First-principles data

PBEsol+D3(BJ) gives the (010) surface plane of orthorhombic Ag2GeTe3 in Cmc21, No. 36 (11.4 Å thick film) an ionization potential of 5.0 eV.